rev-vdW-DF2 gives the reaction Si3H8* → SiH3SiH2SiH2* + H* on Si-terminated CoSi2(111) precovered with 16.1 Si per nm² (1.12 nm² cell) a Si-H bond length in the transition state (breaking bond) of 1.70 Å, a TS imaginary mode frequency with a frozen slab (absolute value) of 412 cm⁻¹, a Q_ads^TS (Bader, net) of -0.14 e and a zero-point energy contribution to the forward activation barrier of -0.10 eV.
ωB97X-D3(BJ) predicts that the exchange reaction SiF4(g) + Al(CH3)3(g) → SiF3CH3(g) + Al(CH3)2F(g) has a Si-C distance (new bond, first product) of 1.83 Å, a Mayer bond order between the newly bonded Si and C atoms in the first product of 1.18, a Si Hirshfeld charge (first product) of 0.59 e, a newly formed Al–F bond distance in product 2 of 1.67 Å, an Al-F Mayer BO (bond formed, product 2) of 1.06 and a net charge on Al in the second product from Hirshfeld population analysis of 0.65 e.
DFT-PBEsol predicts that interstitial F (F_i) diffusion in c-BN (path: the lowest for long-range travel, charge -1) (remark: depends on the cell's size; not checked against measurements) has a ΔP_min, lowest principal value of the transition-state elastic dipole tensor less the orientational average of the ground-state one (P > 0 for expansion) of -18.5 eV, a middle principal value of the elastic dipole difference between the transition state and the orientational average of the ground state, positive for expansion of -14.0 eV and a highest principal value of the activation elastic dipole tensor (saddle point minus orientation-averaged ground state, positive for expansion) of 43.7 eV.
r²SCAN+rVV10 gives (Ca, Si)-codoped w-GaN with Ca on 16.7% and Si on 16.7% of cation sites ((0001) film, εxx = εyy = +2%, single SQS cell (Ga32Ca8Si8N48)) a ρ of 4.935 g/cm^3, an effective frequency of polar phonons polarized perpendicular to c of 477 cm⁻¹ and an effective frequency of polar phonons polarised along c of 475 cm⁻¹.
HSE06+D3(BJ)//r²SCAN+rVV10 gives a 4-atom Cu cluster on bare monoclinic HfO2(-111) (lowest form found, unreacted with the surface) (remark: the same calculation in r2SCAN+rVV10 missed its lab check) a cluster binding energy per atom vs. separated adatoms on the surface (positive = bound) of 0.99 eV, a cluster binding energy per atom with respect to atoms in vacuum (> 0 if bound) of 2.29 eV and a reaction energy for dissociation into adsorbed fragments of 2 and 2 atoms of 0.81 eV.
ωB97M-V//ωB97X-D3(BJ) predicts that the gas-phase ion-pair formation e⁻ + SiPh(OMe)3 → SiPh(OMe)2⁺ + OCH3⁻ + e⁻ (remark: not checked against measurements) has a reaction threshold energy from thermochemistry at 0 K of 9.38 eV.
ωB97M-V//ωB97X-D3(BJ) predicts that the gas-phase dissociation CuCl(C2H4) → Cu(C2H4) + Cl (remark: not checked against measurements) has a bond dissociation energy at 0 K of 5.14 eV.
rev-vdW-DF2 predicts that solid CH8BN (SMILES [BH3-][NH2+]C) (molecular crystal, SG Pnma, 4 f.u./primitive cell) (remark: this method missed its lab check on differences between like compounds) has a ZPE correction to the sublimation energy of -5.3 kJ/mol.
vdW-DF2 predicts that Mo(CO)6 on the bare platinum (111) surface (molecular adsorbate, areal density 0.94 nm⁻²) (remark: the same calculation in r2SCAN+rVV10 missed its lab check; at best metastable, as a reacted form is lower in r2SCAN+rVV10) has an Ead (negative values indicate attraction to the surface) of -0.96 eV.
ωB97M-V//r²SCAN+rVV10 gives atomic H adsorbed on α-cristobalite SiO2(101) with 4.9 OCH3 per nm² (coverage 0.61 per nm²) (remark: not checked against measurements; at best metastable, as a reacted form is lower in r2SCAN+rVV10) an Ead (negative values indicate attraction to the surface) of 0.06 eV and a ΔE_ads relative to ½ H2(g) of 2.41 eV.
r²SCAN+rVV10 on rescaled rev-vdW-DF2 geometries gives one zinc atom replacing silicon in the outermost plane of the silicon-terminated (111) face of TiSi2 in the C54 structure (shortest axis a, longest axis c) (remark: the same calculation in rev-vdW-DF2 missed its lab check on pure metals; the clean surface is partly reconstructed) a substitution energy of Zn for Si relative to bulk Zn and bulk Si of 0.59 eV and a segregation energy relative to the equivalent site 4.4 Å below the surface (negative if this site is favored) of -0.26 eV.
DFT (r2SCAN) predicts that ZnO (P63mc) with Sb on 2.78% of the Zn sites (1.2×10²¹ cm⁻³) (periodic array of neutral dopants, at the undoped r2SCAN lattice, site symmetry 3m, no spin-orbit coupling) (remark: not checked against measurements; another form is close in energy, and other methods may prefer it) has an EF relative to the CB edge (undoped host, equal number of excess electrons, jellium countercharge) of 1.222 eV.
ωB97X-D3(BJ) gives gaseous SiHCl2SiHF2 an electric dipole moment of 0.33 D.
BEEF-vdW on rev-vdW-DF2 geometries predicts that an ordered monolayer of the phosphonic acid C18H39O3P (R-PO(OH)2 → RPO3H* + ½ H2, R = octadecyl) on bare Ta(110) (4.35 molecules per nm², 1 per cell) (remark: this kind of calculation missed its lab check; such changes were mostly too negative) has an overlayer-induced change in work function ΔW of -2.39 eV.
scalar-relativistic LDA predicts that an isolated pair of neutral Be and La atoms (lowest electronic state found, relative to the separate atoms) (remark: not checked against measurements) has an interaction energy at a separation of 0.4 Å of 895.7 eV, an interaction energy at a separation of 0.45 Å of 665.4 eV, an interaction energy at a separation of 0.5 Å of 500.8 eV, an interaction energy at a separation of 0.6 Å of 291.1 eV, an interaction energy at a separation of 0.7 Å of 176.8 eV and an interaction energy at a separation of 0.8 Å of 113.0 eV.
ωB97M-V//r²SCAN+rVV10 with a CCSD(T) cluster correction gives the etch step (*O)2(*SiCl)SiCl + HCl(g) → (*O)2SiCl2 + *SiHCl (HCl breaking the Si-Si dimer bond; O inserted in two of its back bonds) on Si(100)-(2×1), with one Cl on each dimer atom (1.18 nm² cell) (remark: not checked against measurements) a pre-reaction adsorption energy, negative for a bound state of -0.13 eV and a reaction energy from the separated reactants to the product of -0.86 eV.
one-shot HSE06 on r²SCAN+rVV10 orbitals and geometries gives a freestanding anatase-phase (I41/amd) TiO2 nanosheet with (101) faces and 4 cation layers (1:1 replacement of oxygen by NH, 2 per side in a 39 Å² (2×1) cell) (remark: not checked against measurements; these methods wrongly put other TiO2 phases below rutile) an energy relative to the bulk rutile (P42/mnm) phase and free NH3 and H2O at 0 K of 300.0 meV per cation and an energy of the parent bulk crystal relative to bulk rutile (P42/mnm) of -90.5 meV per cation.
RPBE gives a C DB with three Si nearest neighbours near the interface of SiO2/4H-SiC, polar faces (0.8 Å into the 4H-SiC from interface 2, the C face, (000-1), of 4H-SiC against SiO2, total charge 0, reaction: among the atoms of C• + HCl, a step that breaks Cl-H and forms Si-Cl and O-H) (remark: one path at one site in one model; a more direct path may be much lower; not checked against measurements) a ΔE‡ (forward) of 1.60 eV and a backward barrier of 0.15 eV.
rev-vdW-DF2//r²SCAN+rVV10 predicts that the reaction Ru(cymene)(chd) → Ru(cymene)* + chd* (Ru(cymene)(chd) = (1,3-cyclohexadiene)(p-cymene)ruthenium) at a full inhibitor layer of (dimethylamino)trimethylsilane (bound by SiMe3(NMe2) → SiC5H14N* + ½ H2; 1.9 per nm²), less one molecule per cell, on bare (0001) face of ruthenium (1.57 nm² surface unit cell) (remark: not checked against measurements; a spectator ligand has slipped on or left its metal; an unconfirmed saddle) has an apparent barrier (transition state vs. separated reactants) of -0.23 eV, a ΔE‡ (from the adsorbed state) of 1.32 eV and a TS energy on the inhibited surface relative to that on the uninhibited surface, each at its best site of 1.97 eV.
HSE06 on r²SCAN geometries gives an In atom (neighbours O at 2.08, 2.09, 2.12 and 2.23 Å; H at 1.84 Å; nearest metal Zn at 2.92 Å; 1.84 Å from the defect) at interstitial H (charge -1; as H on metal; nearest metals In at 1.8 Å, In at 1.9 Å, Zn at 2.8 Å, Zn at 3.0 Å and Zn at 3.3 Å) in low-density amorphous InGaZnO4 (5.24 g/cm³) (remark: such values missed their lab check, which had only other elements; a learned potential made the glass; usually not the lowest form at this charge; includes a lasting rearrangement of the glass) a ¹¹⁵In quadrupole coupling C_Q (eQV_zz/h) of 224 MHz and an asymmetry ηQ of the quadrupole coupling tensor of 0.84.
RPBE-D3//r²SCAN+rVV10 predicts that adsorption structure of MoCl5 on bare, non-hydroxylated α-Al2O3(0001) (molecular adsorbate, areal density 0.73 nm⁻²) (remark: not checked against measurements; partly dissociated, with a bond stretched by over 18%; at best metastable, as a reacted form is lower in r2SCAN+rVV10; a bond of the surface opens) has an Ead (negative values indicate attraction to the surface) of -3.23 eV.
RPBE//rev-vdW-DF2 predicts that the (101) face of orthorhombic nickel silicide (NiSi) (space group Pnma, #62) (outer planes as cut: Ni/Ni/Ni/Ni at depths of 0.0/0.1/1.4/1.5 Å, axes: 5.2 × 3.4 × 5.6 Å) (remark: not checked against measurements) has a work function Φ of 3.86 eV. In the lab, NiSi (Pnma) shows a work function of 4.7 eV.
DFT (r2SCAN) predicts that the Σ43 (335)[1-10] symmetric tilt grain boundary in rock-salt MgO (remark: not checked against measurements) has an ideal fracture energy referenced to plain, relaxed crystal surfaces of 5.51 J/m2 and a bulk work of separation W_sep for the same planes as the GB of 8.01 J/m2.
r²SCAN+rVV10 predicts that the reaction TaCl5 → TaCl4* + Cl* at a full inhibitor layer of butanethiol (bound by BuSH → C4H9S* + ½ H2; 5.9 per nm²) on bare (110) face of molybdenum (1.54 nm² surface unit cell) (remark: not checked against measurements; its electronic state is in doubt; the inhibitors move aside, over an unknown barrier; the top may be a constrained point on the way into the layer) has an apparent barrier (transition state vs. separated reactants) of 2.32 eV.